First-principles data

Calculations on a (100)-oriented film of lithium iron arsenide (film thickness ~8 Å) with DFT (PBEsol) yield a magnetic moment per atom of 0.53 μB per atom.
With DFT (PBEsol), we obtain for a (001) slab of perovskite yttrium orthochromite (d_slab = 10.4 Å) (remark: not the ground state) a magnetic moment per atom of 0.60 μB per atom.
With SCAN, we obtain for LuFeNiB2C (I-4m2) a magnetic moment per atom of 0.21 μB per atom.
Calculations on a (001) slab of fcc cobalt metal (d_slab = 12.3 Å) with DFT (PBE) yield a magnetic moment per atom of 1.73 μB per atom.
With vdW-DF-cx, we obtain for a (001) slab of Fe3Ni2 (#71) (d_slab = 20.0 Å) a magnetic moment per atom of 1.83 μB per atom.
With DFT-LDA, we obtain for a (110) slab of CoNiSi2 (#25) (d_slab = 8.7 Å) a magnetic moment per atom of 0.00 μB per atom.
Calculations on the (110) surface of CrAu4 (I4/m) (9.2 Å film) with PW91 yield a magnetic moment per atom of 0.80 μB per atom.
Calculations on tolbachite (copper dichloride) with PBE+D4 yield a magnetic moment per atom of 0.33 μB per atom.